{"compound": "clean monoclinic HfO2(001) slab", "system": "N atom (bonded to 2 C and Hf, and to Hf of the surface; N-C 1.47 to 1.48 Å, N-Hf 2.52 Å, N-surface Hf 2.18 Å) of intact adsorbed HfCp(NMe2)3, coverage = 0.95/nm2", "method": "r2SCAN on r2SCAN+rVV10 geometries", "remark": "the surface is metastable, as it has a lower form; partly dissociated, with a bond stretched by over 18%; a bond of the surface opens", "Bader effective charge of nitrogen in the ground state [e]": -1.27, "final-state Bader charge of N, including the core-hole charge [e]": -1.20, "Bader electrons gained by the adsorbate upon core-hole creation (overestimates the charge transfer)": 0.23}